GAM run on Y4AuGaO (P21/m, No. 11), neutral gallium antisite on the yttrium site (next to 1 O), 28 atoms/cell finished: DOS within ~0.4 eV of E_F = 0.586 states/eV per atom
HSE06 run on Ag6ZnGa5 (C2/m, No. 12), neutral gallium vacancy (next to 6 Ag, 5 Ga and 1 Zn), 36 atoms/cell finished: DOS within ~0.4 eV of E_F = 0.278 states/eV per atom